{"formula": "ZrSc5Sb6", "sg": "C2/m, no. 12", "case": "(0 1 0) facet, slab thickness = 12.3 Å", "xc": "DFT-r2SCAN", "E_vac − E_F [eV]": 3.98}
{"formula": "cobalt distannide (CoSn2)", "sg": "I4/mcm, no. 140", "case": "Na-on-Co substitution, 1/8 substitution", "xc": "DFT-r2SCAN", "substitution energy E_sub [eV]": 0.92}
{"formula": "SnGe9", "sg": "I-4m2, no. 119", "case": "neutral Ge vacancy (site 5 of 5), supercell size: 30 atoms, chemical potential limit: Ge-rich", "xc": "DFT-r2SCAN", "energy of formation [eV]": 1.99}
{"formula": "Al3In2P4As", "sg": "Imm2, no. 44", "xc": "PET-OMAD-S (machine-learned potential)", "G_Hill [GPa]": 34.70, "Young's modulus (Voigt–Reuss–Hill average) [GPa]": 89.66, "Poisson's ratio (Hill)": 0.292, "Vickers hardness predicted by an empirical model [GPa]": 5.240, "aggregate compressional wave velocity V_P [km s⁻¹]": 5.633, "polycrystalline transverse sound velocity [km s⁻¹]": 3.053}
{"formula": "CuMg2TeO6", "sg": "P1, no. 1", "case": "neutral Mg vacancy (5-fold site), calculated in a cell of 30 atoms", "xc": "DFT-PBEsol", "remark": "doubtful: the moment doesn't fit the electron count, so bands are partly filled on this k-mesh", "total spin moment m_s of the cell [μB]": 2.088, "maximum spin magnetic moment on a single atom [μB]": 0.743}
{"formula": "rhombohedral BiFeO3", "sg": "R3c", "case": "As substituting for Fe, 1 in 8", "xc": "DFT-r2SCAN", "total spin moment m_s of the cell [μB]": 5, "maximum spin magnetic moment on a single atom [μB]": 3.912}
{"formula": "Zn9Hf2Sc", "case": "slab model of the (100) surface, thickness ≈ 8 Å, indices referred to the ordered cell", "xc": "vdW-DF3-opt1", "E_vac − E_F [eV]": 4.29}
{"formula": "ZnCd2SeTe2", "sg": "I-4m2, no. 119", "case": "(1 0 0) facet, slab thickness = 8.8 Å", "xc": "DFT-HSE06", "surface energy γ [J/m2]": 0.26}